First-principles data

Compound & Symmetry & Case & Theory & Remark & Substitution energy [eV] \\
\hline
A15 Ta3Sn & - & chromium at the tin position (CrSn), 1 in 8 & HSE & - & 1.89 \\
CaNiAsN & #129 & titanium at the calcium position (TiCa), 1 in 8 & GGA-PBEsol & - & 0.52 \\
Mn3GeC & #140 & oxygen at the carbon position (OC), 1 in 8 & r²SCAN & doubtful & -2.16 \\
MgNi4Zn & F-43m & In substituting for Zn, 1 in 4 & r²SCAN & - & -0.19 \\